Compound  Symmetry  Case  Theory  Remark  E_surf [J/m^2]
Mg2O6SbSc  R-3  (0001)-oriented surface  DFT-r2SCAN  may be polar  2.9